crystal & space group & case & functional & remark & result \\
\hline
CsLaS$_2$ & R-3m, No. 166 & on the lattice of CsErS2 & r²SCAN & - & frequency of the lowest Γ-point optical mode (negative values denote imaginary frequencies) 70.07 1/cm \\
MgHfIrTl & F-43m & on the lattice of MgHfIrAl & r²SCAN & - & frequency of the lowest Γ-point optical mode (negative values denote imaginary frequencies) 149.5 1/cm; ⟨ε$_∞$⟩ 17.48; mean long-wavelength refractive index 4.181; double refraction (n$_e$ − n$_o$) 0.000 \\
Ag$_2$MgZnAs$_2$ & P-4m2, No. 115 & - & HSE06 & - & frequency of the lowest Γ-point optical mode (negative values denote imaginary frequencies) 25.41 1/cm \\
TaPt$_2$ & Immm, No. 71 & - & PET-OMAD-S (machine-learned potential) & - & frequency of the lowest Γ-point optical mode (negative values denote imaginary frequencies) 105.3 1/cm \\
Ti$_6$Ga$_2$C & P-62m, No. 189 & - & MACE-MPA-0 (machine-learned potential) & - & frequency of the lowest Γ-point optical mode (negative values denote imaginary frequencies) 78.06 1/cm \\
Ca$_2$AuMg & P4/mmm, No. 123 & - & LDA & - & frequency of the lowest Γ-point optical mode (negative values denote imaginary frequencies) 32.65 1/cm \\
Sn$_3$Pb$_2$Si$_3$ & P3m1, No. 156 & - & PET-MAD-S 1.6+D3(BJ) (machine-learned potential) & - & frequency of the lowest Γ-point optical mode (negative values denote imaginary frequencies) 31.57 1/cm \\
Tl$_3$In$_2$Cl$_2$Br$_3$ & Cm, No. 8 & +1.2% biaxial strain in the (001) plane & PBEsol & - & frequency of the lowest Γ-point optical mode (negative values denote imaginary frequencies) 26.13 1/cm \\
Cu$_2$ZnSiO$_4$ & C2/m, No. 12 & - & PBEsol & - & frequency of the lowest Γ-point optical mode (negative values denote imaginary frequencies) 116.6 1/cm; ⟨ε$_∞$⟩ 6.005; mean long-wavelength refractive index 2.451 \\
BiGaF$_6$ & R-3, No. 148 & - & r²SCAN+D3(BJ)-ATM & - & frequency of the lowest Γ-point optical mode (negative values denote imaginary frequencies) 105.3 1/cm; ⟨ε$_∞$⟩ 2.594; mean long-wavelength refractive index 1.611; double refraction (n$_e$ − n$_o$) 0.020 \\
Rb$_3$TeF & Pm-3m, No. 221 & +3% biaxial strain in the (001) plane & r²SCAN & - & frequency of the lowest Γ-point optical mode (negative values denote imaginary frequencies) 41.71 1/cm \\
Cd$_2$Zn$_4$S$_3$Se$_3$ & P3m1, No. 156 & +0.5% biaxial strain in the (10-10) plane & HSE06 & - & frequency of the lowest Γ-point optical mode (negative values denote imaginary frequencies) 29.12 1/cm \\
ScPdAs & F-43m, No. 216 & - & r²SCAN & - & frequency of the lowest Γ-point optical mode (negative values denote imaginary frequencies) 176.9 1/cm; direction-averaged lattice contribution to the thermal conductivity at room temperature 11.04 W/m-K; isotopically pure lattice thermal conductivity κ$_{pure}$ at room temperature, averaged over x, y and z 11.27 W/m-K \\
SiSn & P6$_3$mc, No. 186 & +1% biaxial strain in the (0001) plane & PBEsol & - & frequency of the lowest Γ-point optical mode (negative values denote imaginary frequencies) 28.54 1/cm \\
Ga$_2$AlInP$_4$ & Amm2, No. 38 & - & HSE06 & - & frequency of the lowest Γ-point optical mode (negative values denote imaginary frequencies) 68.93 1/cm \\
BaC2 & C2/m & on the lattice of CaC2 & PET-MAD-S 1.6+D3(BJ) (machine-learned potential) & doubtful: a control may not isolate what it is meant to, or may not be quite as described & frequency of the lowest Γ-point optical mode (negative values denote imaginary frequencies) 57.09 1/cm \\
Mg$_3$Cd$_3$SeTe$_5$ & P3m1, No. 156 & - & r²SCAN & - & frequency of the lowest Γ-point optical mode (negative values denote imaginary frequencies) 19.64 1/cm; direction-averaged lattice contribution to the thermal conductivity at room temperature 4.730 W/m-K; lattice thermal conductivity perpendicular to the c axis at room temperature 5.481 W/m-K; isotopically pure lattice thermal conductivity κ$_{pure}$ at room temperature, averaged over x, y and z 4.846 W/m-K \\
CdZn$_3$Se$_2$Te$_2$ & P3m1, No. 156 & - & PET-MAD-S 1.6 (machine-learned potential) & - & frequency of the lowest Γ-point optical mode (negative values denote imaginary frequencies) 29.08 1/cm; direction-averaged lattice contribution to the thermal conductivity at room temperature 5.038 W/m-K; lattice thermal conductivity perpendicular to the c axis at room temperature 5.857 W/m-K; phonon thermal conductivity along the c-axis at room temperature 3.401 W/m-K; isotopically pure lattice thermal conductivity κ$_{pure}$ at room temperature, averaged over x, y and z 5.196 W/m-K \\
SrP & Immm & on the lattice of SrAs & PBEsol & - & frequency of the lowest Γ-point optical mode (negative values denote imaginary frequencies) 104.6 1/cm \\
NbTi$_3$Sb$_2$P$_2$ & P3m1, No. 156 & +3% uniaxial strain along [0001] & PET-OMat-S (machine-learned potential) & - & frequency of the lowest Γ-point optical mode (negative values denote imaginary frequencies) 88.37 1/cm \\
GeSn$_2$ & P3m1, No. 156 & - & GFN1-xTB (tight binding) & - & frequency of the lowest Γ-point optical mode (negative values denote imaginary frequencies) 20.31 1/cm \\
NaSr2AcTe2Se2 & P2/m & - & r²SCAN & - & frequency of the lowest Γ-point optical mode (negative values denote imaginary frequencies) 45.43 1/cm; ⟨ε$_∞$⟩ 5.266; mean long-wavelength refractive index 2.295 \\
ZrIr$_2$Zn & P4/mmm, No. 123 & - & r²SCAN & - & frequency of the lowest Γ-point optical mode (negative values denote imaginary frequencies) 121.5 1/cm \\
La2YFe3Si6 & C2/m & +3.38% shear strain between [100] and [010] & PET-OMAD-S (machine-learned potential) & - & frequency of the lowest Γ-point optical mode (negative values denote imaginary frequencies) 59.43 1/cm \\
FeN$_4$ & P-1, No. 2 & -1% biaxial strain in the (001) plane & PBEsol & - & frequency of the lowest Γ-point optical mode (negative values denote imaginary frequencies) 348.2 1/cm \\
CsNaGe$_2$F$_6$ & Pm, No. 6 & - & PET-MAD-S 1.6 (machine-learned potential) & - & frequency of the lowest Γ-point optical mode (negative values denote imaginary frequencies) 30.92 1/cm \\
GaB$_2$As$_3$ & P3m1, No. 156 & - & r²SCAN & - & frequency of the lowest Γ-point optical mode (negative values denote imaginary frequencies) 78.61 1/cm; direction-averaged lattice contribution to the thermal conductivity at room temperature 65.80 W/m-K; lattice thermal conductivity perpendicular to the c axis at room temperature 79.77 W/m-K; isotopically pure lattice thermal conductivity κ$_{pure}$ at room temperature, averaged over x, y and z 67.97 W/m-K \\
Hg$_4$CdSe$_2$Te$_3$ & Imm2, No. 44 & +1% biaxial strain in the (010) plane, other dimensions held & PET-OMat-S (machine-learned potential) & - & frequency of the lowest Γ-point optical mode (negative values denote imaginary frequencies) 22.04 1/cm \\
ZnCd$_2$S$_2$Se & P1, No. 1 & - & Stillinger-Weber (force field) & - & frequency of the lowest Γ-point optical mode (negative values denote imaginary frequencies) 42.82 1/cm \\
β-CuCNS & P6$_3$mc, No. 186 & +1% biaxial strain in the (10-10) plane, other dimensions held & PBEsol & - & frequency of the lowest Γ-point optical mode (negative values denote imaginary frequencies) 35.16 1/cm; ⟨ε$_∞$⟩ 4.970; mean long-wavelength refractive index 2.229 \\
LaAu$_5$ & F-43m, No. 216 & - & HSE06 & - & frequency of the lowest Γ-point optical mode (negative values denote imaginary frequencies) 39.19 1/cm \\
LaPtAs & I41md & -1.5% biaxial strain in the (110) plane & HSE06 & - & frequency of the lowest Γ-point optical mode (negative values denote imaginary frequencies) 37.60 1/cm \\